First-principles data

Crystal & Case & Theory & Remark & Result \\
\hline
H-covered Si(111) surface, apart from the reacting sites & reaction NH3(g) → NH2* + H* (dissociative adsorption) at two neighbouring top atoms (bare Si and bare Si), 1.15 nm² simulation cell & r²SCAN+rVV10 & - & zero-point correction to the activation barrier (from the adsorbed state) -0.18 eV; zero-point correction to the transition-state energy (relative to the separated reactants) -0.05 eV; zero-point correction to the adsorption energy before reaction 0.14 eV; zero-point correction to the reaction energy (from the separated reactants to the product) -0.02 eV \\
amorphous SiO$_2$ surface with 1.4 free OH/nm² & etch step (*O)SiF3 + HF(g) → *OH + SiF4(g) (HF breaking the last Si-O back bond, with a neighbouring group of the surface as the proton's relay; once the site has reacted with 2 HF), Si center with bond distances of 1.56, 1.57 and 1.58 Å to F and 1.59 Å to O before reaction, 1.59 Å bond cleaved, 1.45 nm² simulation cell & r²SCAN+rVV10 & one patch of a glass that a learned potential made; one site of one small amorphous model; the surface is metastable, as it has a lower form & zero-point correction to the activation barrier (from the adsorbed state) -0.07 eV; zero-point correction to the transition-state energy (relative to the separated reactants) 0.02 eV; zero-point correction to the adsorption energy before reaction 0.09 eV; zero-point correction to the reaction energy (from the separated reactants to the separated products) 0.06 eV \\
β-Si$_3$N$_4$(10-10) passivated by 4.5 NH$_2$ and 4.5 NH per nm² & etch step (*N)2SiF2 + HF(g) + NH3(g) → (*N)SiF3 + *NH + NH3(g) (HF breaking the Si-N back bond, with NH3 as the proton's relay; once the site has reacted with 1 HF), in-plane supercell area: 1.32 nm2 & r²SCAN+rVV10 & the saddle covers only part of the step & zero-point correction to the activation barrier (from the adsorbed state) -0.02 eV; zero-point correction to the transition-state energy (relative to the separated reactants) 0.14 eV \\
(2×1)-reconstructed Si$_{0.5}$Ge$_{0.5}$(100) surface with each dimer atom terminated by one hydrogen atom & etch step (*Ge)(*GeH)(*Si)SiH + H2O(g) → (*GeH)(*Si)SiH(OH) + *GeH (H2O breaking the Si-Ge back bond), Si site, nearest neighbors before the step: H 1.49 Å, Si 2.36 Å, Ge 2.40 Å, Ge 2.45 Å, bond broken: 2.40 Å, cell area: 1.22 nm² & r²SCAN+rVV10 & one random arrangement of the alloy & zero-point correction to the activation barrier (from the adsorbed state) -0.05 eV; zero-point correction to the transition-state energy (relative to the separated reactants) 0.00 eV; zero-point correction to the adsorption energy before reaction 0.05 eV; zero-point correction to the reaction energy (from the separated reactants to the product) 0.00 eV \\